Simulation summary

With r2SCAN meta-GGA, we obtain for Al3CNb3 (Fd-3m, cubic) an Im ε_inter at ħω = 3 eV of 17 and an Im ε_inter at ħω = 5 eV of 10.